Simulation summary

Crystal, Space group, Method, Re(ε) at 633 nm, ε″(633 nm)
cubic Ba4Cu3ScO9, "Pm-3n, cubic", r²SCAN, 2.5, 1.4